Simulation summary

Vanadium at the Si position adjacent to S at the C position in 4H-SiC (P63mc, #186) (4H polytype, charge 0, Cs but nearly C3v symmetry, atom: the defect's S, with 3 Si and 1 V as neighbours) was studied in PBEsol at r²SCAN's lattice, where its Einstein wavenumber ν̃_E in the stiffest direction with the remaining atoms held fixed equals 388 cm^-1.
MoO2Cl2 adsorbed on hydroxylated monoclinic ZrO2(001) with 7.5 × 10¹⁴ bridging OH per cm² (non-dissociative adsorption, θ = 0.93 nm⁻²) was studied in r²SCAN+rVV10 (remark: not checked against measurements; partly dissociated, with a bond stretched by over 18%; distant slab atoms move, so it may depend on the cell's size), where its energy of adsorption, negative when adsorption is favorable equals -2.08 eV.
Within HSE06 on r²SCAN geometries, an O atom (bonded to 3 In; 3.46 Å from the defect) at interstitial H (charge -1; as a hydroxyl; nearest metals Zn at 2.3 Å, Zn at 2.6 Å, In at 2.7 Å, In at 2.7 Å and In at 3.0 Å) in non-crystalline In-Zn oxide of metal composition In:Zn = 5:1 (remark: such values missed their lab check; a learned potential made the glass; it may ionize in a larger cell; metals trap two of the electrons, and in HSE06 such forms are almost never as stable as charge +1; includes a lasting rearrangement of the glass) is found to have a C_Q(¹⁷O) of 5.89 MHz.
A C atom (bonded to 3 H and Pt; C-Pt 2.07 Å) of adsorbed Pt(MeCp)Me3 (with a ligand detached from its metal) on pristine AlN(10-10) (adsorbed at a surface density of 1.08 × 10¹⁴ per cm²) was studied in HSE06 ΔSCF on r²SCAN+rVV10 geometries (remark: not checked against measurements; partly dissociated, with a bond stretched by over 18%), where its core-level C 1s binding-energy shift (relative to C bonded to 3 H and Pt in gaseous Pt(MeCp)Me3) equals 0.77 eV.
Within r²SCAN+rVV10//rev-vdW-DF2, the dissociation of adsorbed Al(CH3)2Cl into adsorbed Al(CH3)2 and Cl on the Al/Ru-terminated RuAl(110) surface (remark: the same calculation in rev-vdW-DF2 missed its lab check; it probably has a faster way to split; no saddle, as the path falls straight to the products; the slab's lower magnetic state isn't used; the top lies below the separated reactants or products) is found to have a peak energy of the proposed reaction pathway with respect to the adsorbed reactant of -0.12 eV and an energy of the highest point on the proposed path relative to the gas-phase reactant of -2.36 eV.
Within DFT-r2SCAN, Mo at the Si position (Mo_Si) in NbSi2 (P6222, #180) (remark: not checked against measurements) is found to have a defect formation energy of dissolved Mo, chemical potentials fixed by bulk Mo and bulk Si of 2.49 eV.
A Zr atom (bonded to 7 O at 2.21 to 2.67 Å and 1 Zr at 3.68 Å; 2.0 Å from the defect's centre; 2.4 Å into the amorphous ZrO2 from the interface) at an O vacancy (charge -2; 4.2 Å into the amorphous ZrO2 from the interface) in a stack of amorphous ZrO2/amorphous Al2O3 heterostructure was studied in HSE06 ΔSCF (remark: atoms' shifts narrowly missed their lab check; one small model of the interface), where its Zr 3d CLS vs. mean BE inside defect-free a-ZrO2 equals -2.39 eV.
K migration by the vacancy mechanism in CuAl2 (I4/mcm) (on Al's site, paired with a vacancy of Al) was studied in PBEsol on r²SCAN geometries (remark: not checked against measurements), where its vacancy–solute binding energy, positive for attraction equals 1.46 eV.
Within rev-vdW-DF2, CH3CH(CH3)NH* → CH3CH(CH3)N* + H* on Al/Cu-terminated η2-CuAl(001) (axes b < c < a) (remark: not checked against measurements) is found to have a reaction energy for separately adsorbed reactants and products of 0.75 eV.
Within rev-vdW-DF2, HCHO on (CH3)3CN-precovered Mo(110) (2.9 (CH3)3CN/nm²) (periodic surface cell of 1.75 square nanometres) (remark: this method missed its lab check on clean surfaces; the clean surface's cell may differ in width) is found to have a coverage-induced change in adsorption energy from the clean surface (positive if weaker) of 0.24 eV.
Interstitial In diffusion in CoSi2 (Fm-3m, #225) was studied in optB86b-vdW on r²SCAN geometries (remark: not checked against measurements), where its migration energy for three-dimensional diffusion equals 2.41 eV, its formation energy of the highest transition state for In migration, referenced to bulk In equals 5.70 eV, its E_int − E_min, with E_int for the true interstitial and E_min for the lowest-energy form, on a host site equals 1.45 eV and its diffusion barrier between interstitial sites, excluding paths that rest on a host atom's site equals 2.94 eV.
Within HISS, a V_O–H pair near the orthorhombic HfO2(100)/amorphous SiO2 heterointerface (in orthorhombic HfO2, 0.3 Å from interface 1) (remark: one site in one model; a metastable level in HSE06; the passivant doesn't stay bonded at the defect; its depth differs with its charge; the same calculation in HSE06 missed its lab check) is found to have a CTL (+3/+2) relative to the o-HfO2 VBM of 5.69 eV, a CTL (+2/+1) relative to the o-HfO2 VBM of 2.38 eV and a CTL (+1/0) relative to the o-HfO2 VBM of 5.73 eV.
Ti on Hf's site next to interstitial N in monoclinic HfO2 (P21/c) (charge +3) was studied in DFT-r2SCAN, where its Bader charge of one Hf atom 3.7 Å from the defect center equals 2.65 e and its Bader charge of one Hf atom 3.8 Å from the defect center equals 2.64 e.
Within r²SCAN+rVV10, rock-salt AlN co-doped with 8.33 at.% Sr and 8.33 at.% Sn (cation basis) (zero pressure, one Al40Sr4Sn4N48 SQS) (remark: this method missed its lab check) is found to have an energy relative to the wurtzite-type (B4) structure of 436.3 meV per formula unit.
Within DFT-HSE06, interstitial H (charge 0; as H on metal; nearest metals Zn at 1.8 Å, Zn at 1.8 Å, Zn at 2.6 Å, Zn at 2.7 Å and Zn at 3.1 Å) in non-crystalline Ga-Zn oxide of metal composition Ga:Zn = 1:5 (remark: not checked against measurements; a learned potential made the glass; the structure isn't a minimum in HSE06) is found to have an energy above the mean of the adjacent charge states, positive if this form is never stable, only the hydride counted at -1 of 2.25 eV.
the intermediate in the aqueous cleavage of the Ge-O bond of Ge(GeH3)3-OH (a cluster model of germanium) by OH⁻ (3 further explicit waters, etchant at 1 mol/L, associative path; at this point: adduct) was studied in ωB97M-V/SMD//B3LYP-D4, where its WBI of the Ge–O bond to the leaving group equals 0.35, its partial charge on the central Ge from IAO population analysis equals 0.46 e and its charge of the departing O atom in the intrinsic atomic orbital basis equals -0.87 e.